Simulation summary

Compound	Case	Method	Remark	Nearest oxygen vacancy–strontium distance [Å]
a free-standing (-111) film of 6 cation layers cut from monoclinic (P21/c) ZrO2	bare, doped with 1 Sr for Zr and 1 O vacancy per 44 Å² cell, dopants in the second cation layer	r2SCAN+rVV10	not checked against measurements; includes a move of the O vacancy to the surface	4.99